{"compound": "AgCuPt", "space_group": "#107", "method": "r²SCAN", "Fermi-level density of states g(EF) in the presence of SOC [per eV per atom]": 0.38}
{"compound": "PSiTa", "space_group": "#129", "method": "r²SCAN", "Fermi-level density of states g(EF) in the presence of SOC [per eV per atom]": 0.24, "cohesive energy Ec including the spin-orbit interaction [eV atom⁻¹]": 5.84}
{"compound": "Ge6PtY2", "space_group": "#64", "method": "r²SCAN", "Fermi-level density of states g(EF) in the presence of SOC [per eV per atom]": 0.18}
{"compound": "CeEuTe6", "space_group": "#38", "method": "r²SCAN+rVV10", "Fermi-level density of states g(EF) in the presence of SOC [per eV per atom]": 0.85}
{"compound": "PtSr2Zn6", "space_group": "#164", "method": "r²SCAN", "Fermi-level density of states g(EF) in the presence of SOC [per eV per atom]": 0.38}
{"compound": "N2SnSr2", "space_group": "#64", "method": "r²SCAN", "Fermi-level density of states g(EF) in the presence of SOC [per eV per atom]": 0.05}
{"compound": "OSnZr3", "space_group": "#63", "method": "r²SCAN", "Fermi-level density of states g(EF) in the presence of SOC [per eV per atom]": 0.56}
{"compound": "Mo6Nb2TaW3", "space_group": "#71", "method": "r²SCAN", "Fermi-level density of states g(EF) in the presence of SOC [per eV per atom]": 0.47}
{"compound": "Nb14MoPt", "space_group": "P4/mmm", "method": "r²SCAN", "Fermi-level density of states g(EF) in the presence of SOC [per eV per atom]": 0.87}
{"compound": "GdNpSe4", "space_group": "Imm2", "method": "r²SCAN+rVV10", "Fermi-level density of states g(EF) in the presence of SOC [per eV per atom]": 0.48}
{"compound": "Ca3Pd4Bi2", "space_group": "C2/m", "method": "r²SCAN", "Fermi-level density of states g(EF) in the presence of SOC [per eV per atom]": 0.29}
{"compound": "RhRuSnY", "space_group": "#216", "method": "r²SCAN", "Fermi-level density of states g(EF) in the presence of SOC [per eV per atom]": 0.11}